Calculated properties

compound  space group  system  functional  remark  magnetic moment [μB per atom]
tetragonal MnWTa$_2$ (1 1 0) surface  P4/mmm  t$_{film}$ = 4.4 Å  DFT-r2SCAN  -  0.68
monoclinic Pt$_3$CoFe$_2$ (0 0 1) surface  P2/m  t$_{film}$ = 13.0 Å  DFT-r2SCAN  -  1.64
KTlInTiCl6  R3  -  DFT-r2SCAN  -  0.10
hexagonal Zn$_4$MnMgSe$_6$  P$\bar{6}$  -  DFT-HSE06  -  0.42
orthorhombic Ni$_4$PtFe$_2$Mn  Amm2  -  DFT-PBEsol  -  1.42
rhombohedral CrCsSe$_2$  R3m  -  PBEsol+U  -  0.75
monoclinic Al$_{10}$Ni$_4$LuGd  C2/m  -  DFT-PBEsol  -  0.44
orthorhombic PtPu$_2$ (0 0 1) surface  Pnma  t$_{film}$ = 13.8 Å  DFT-PBEsol  -  3.87
orthorhombic Al$_6$Rh$_2$Co$_3$Pt  Amm2  -  DFT-r2SCAN  doubtful  0.19
tetragonal Pu$_4$O$_4$ICl$_3$  I4mm  -  DFT-HSE06  -  1.67
SbVS4  C2/m  sheet, 1 layer  r2SCAN+D3(BJ)  -  0.30
hexagonal CmCl$_3$ (0001) surface  P6$_3$/m  t$_{film}$ = 6.2 Å  optPBE-vdW  -  1.75
orthorhombic FeMn$_3$Y$_2$Ge$_4$  C222  -  DFT-PBEsol  -  0.74
tetragonal AgNiCo$_2$  I4/mmm  -  DFT-HSE06  -  1.20
NpH2  Fm-3m  (111) surface, 8.9 Å film  PBEsol+SOC  not the ground state; doubtful: differences from other cells or methods may come from unequal k-meshes, smearings or other settings  1.20
Zn$_3$Fe$_4$  -  (001) surface slab, around 10 Å thick, {100} surface in the parent cubic setting, substitutional Hg on the outermost Zn sites  DFT-PBEsol  -  1.28